Calculated properties

Formula, Space group, Functional, Heat of formation [eV per atom]
GaClF2, P4/ncc, optB86b-vdW, -2.1
Ti2In2N, P-3m1, r2SCAN, -0.8
CaAs₂O₆, "P6₃/mcm, #193", r2SCAN, -1.9
Lu15MgTi7SbO40, P1, r²SCANh, -3.5